Na$_{2}$FeO$_{2}$F (space group P$\bar{3}$m1, No. 164) / DFT-r2SCAN / magnetization M 0.00 μB per atom